Simulation summary

ωB97X-D3(BJ) gives the gas-phase ligand exchange Ir(acac)(CO)2 + Al(C2H5)3 → Ir(C2H5)(CO)2 + Al(C2H5)2(acac) (acac: acetylacetonate) a d(Ir–C) of the new bond in the first product of 2.08 Å, a Mayer bond order between the newly bonded Ir and C atoms in the first product of 0.79, a Hirshfeld partial charge on the Ir atom of the first product of -0.02 e, a r_Al–O (new bond in product 2) of 1.85 Å, a Mayer bond order (MBO) of the newly formed Al–O bond in the second product of 1.35 and a Hirshfeld charge on Al in the second product of 0.49 e.
ωB97X-D3(BJ) gives the gas-phase protolysis Ir(MeCp)(cod) + HCOOH → Ir(HCOO)(cod) + MeCpH (MeCpH: 1-methylcyclopentadiene, cod: 1,5-cyclooctadiene) an Ir–C interatomic distance for the bond that reacts in the first reactant of 2.20 Å, a Mayer bond order of the reacting Ir-C bond in the first reactant of 1.95, a Hirshfeld charge of Ir in the first reactant of 0.19 e, a second reactant's reacting H–O bond length of 0.97 Å and a Mayer bond order (MBO) of the reactive H–O bond in the second reactant of 0.95.
ωB97X-D3(BJ) predicts that the transition state of the gas-phase protolysis Ir(EtCp)(chd) + HI → Ir(chd)I + EtCpH (singlet path; EtCpH: 1-ethylcyclopentadiene, chd: 1,3-cyclohexadiene) has a length of the Ir-C bond being cleaved of 2.20 Å, a Mayer bond order (MBO) of the Ir–C bond being broken of 1.79, a length of the H-I bond being cleaved of 2.52 Å, a Mayer bond order (MBO) of the H–I bond being broken of 0.19, an Ir-I distance (forming bond) of 3.92 Å and a Mayer bond order of the incipient Ir···I bond of 0.12.
ωB97X-D3(BJ) predicts that the bimolecular gas-phase exchange Ir(CH2CHCH2)(CO)3 + AlCl3 → IrCl(CO)3 + Al(CH2CHCH2)Cl2 has an Ir–C interatomic distance for the bond that reacts in the first reactant of 2.13 Å, a Mayer bond order of the reacting Ir-C bond in the first reactant of 1.79, a Hirshfeld charge of Ir in the first reactant of 0.07 e, a second reactant's reacting Al–Cl bond length of 2.07 Å, a Mayer bond order (MBO) of the reactive Al–Cl bond in the second reactant of 1.27 and a Hirshfeld charge of the aluminum atom in the second reactant of 0.54 e.
ωB97X-D3(BJ) predicts that the gas-phase ligand exchange Ir(MeCp)(chd) + AlCl3 → Ir(chd)Cl + Al(MeCp)Cl2 (chd: 1,3-cyclohexadiene) has an Ir–C interatomic distance for the bond that reacts in the first reactant of 2.18 Å, a Mayer bond order of the reacting Ir-C bond in the first reactant of 2.12, a Hirshfeld charge of Ir in the first reactant of 0.15 e, a second reactant's reacting Al–Cl bond length of 2.07 Å, a Mayer bond order (MBO) of the reactive Al–Cl bond in the second reactant of 1.27 and a Hirshfeld charge of the aluminum atom in the second reactant of 0.54 e.
PBE0-D3(BJ) predicts that gaseous Ir(CO)4 has a distance from the central Ir to the ligand C atom of 1.915 Å, an intrinsic atomic orbital charge on the central Ir of 0.58 e and a q(Ir) of the central atom from Bader analysis of 0.58 e.
ωB97X-D3(BJ) gives the transition state of the gas-phase silylation Ir(MeCp)(cod) + SiH4 → Ir(SiH3)(cod) + MeCpH (singlet path, step 2 of 2; MeCpH: 1-methylcyclopentadiene, cod: 1,5-cyclooctadiene) a r_Ir–C (bond cleaved in the reaction) of 2.09 Å, a Mayer bond order of the reaction's scissile Ir–C bond of 1.60, a r_H–Si (bond cleaved in the reaction) of 2.56 Å, a Mayer bond order of the reaction's scissile H–Si bond of 0.10, an iridium–silicon distance for the bond that the reaction forms of 2.40 Å and an iridium-silicon bond order from Mayer analysis for the bond that the reaction forms of 0.83.
ωB97X-D3(BJ) predicts that the gas-phase protolysis IrCp(CO)2 + HCOOH → Ir(HCOO)(CO)2 + CpH has an Ir–C interatomic distance for the bond that reacts in the first reactant of 2.24 Å, a Mayer bond order of the reacting Ir-C bond in the first reactant of 1.81, a Hirshfeld charge of Ir in the first reactant of 0.04 e, a second reactant's reacting H–O bond length of 0.97 Å and a Mayer bond order (MBO) of the reactive H–O bond in the second reactant of 0.95.
ωB97X-D3(BJ) gives the transition state of the gas-phase protolysis Ir(C2H4)2Cp + CH3OH → Ir(C2H4)2(CH3O) + CpH (S = 0 pathway) a length of the Ir-C bond being cleaved of 2.31 Å, a Mayer bond order (MBO) of the Ir–C bond being broken of 0.75, a length of the H-O bond being cleaved of 1.38 Å, a Mayer bond order (MBO) of the H–O bond being broken of 0.25, an Ir-O distance (forming bond) of 2.03 Å and a Mayer bond order of the incipient Ir···O bond of 0.48.
ωB97X-D3(BJ) predicts that the bimolecular gas-phase exchange IrCl(CO)3 + Zn(C2H5)2 → Ir(C2H5)(CO)3 + Zn(C2H5)Cl has a d(Ir–C) of the new bond in the first product of 2.15 Å, a Mayer bond order between the newly bonded Ir and C atoms in the first product of 0.77, a Hirshfeld partial charge on the Ir atom of the first product of -0.01 e, a r_Zn–Cl (new bond in product 2) of 2.11 Å, a Mayer bond order (MBO) of the newly formed Zn–Cl bond in the second product of 1.02 and a Hirshfeld charge on Zn in the second product of 0.50 e.
ωB97X-D3(BJ) predicts that the homogeneous gas-phase protolytic reaction between Ir(CH2CHCH2)(CO)3 and HCl producing IrCl(CO)3 and CH3CHCH2 has an Ir–C interatomic distance for the bond that reacts in the first reactant of 2.13 Å, a Mayer bond order of the reacting Ir-C bond in the first reactant of 1.79, a Hirshfeld charge of Ir in the first reactant of 0.07 e, a second reactant's reacting H–Cl bond length of 1.28 Å and a Mayer bond order (MBO) of the reactive H–Cl bond in the second reactant of 0.99.
ωB97X-D3(BJ) predicts that the transition state of the gas-phase ligand exchange Ir(CH2CHCHCH2)Cp + AlH3 → IrH(CH2CHCHCH2) + AlH2Cp (singlet path, step 1 of 2) has a r_Ir–C (bond cleaved in the reaction) of 2.17 Å, a Mayer bond order of the reaction's scissile Ir–C bond of 1.51, a r_Al–H (bond cleaved in the reaction) of 1.61 Å, a Mayer bond order of the reaction's scissile Al–H bond of 0.80, an iridium–hydrogen distance for the bond that the reaction forms of 2.36 Å and an iridium-hydrogen bond order from Mayer analysis for the bond that the reaction forms of 0.13.
ωB97X-D3(BJ) gives the gas-phase protolysis IrCp(CO)2 + HCl → IrCl(CO)2 + CpH an Ir–C interatomic distance for the bond that reacts in the first reactant of 2.24 Å, a Mayer bond order of the reacting Ir-C bond in the first reactant of 1.81, a Hirshfeld charge of Ir in the first reactant of 0.04 e, a second reactant's reacting H–Cl bond length of 1.28 Å and a Mayer bond order (MBO) of the reactive H–Cl bond in the second reactant of 0.99.